Simulation summary

When h-BN (space group P63/mmc) (+2% uniaxial strain along [0001]) is calculated with r2SCAN+rVV10, the conduction-band effective mass is 0.57 m₀.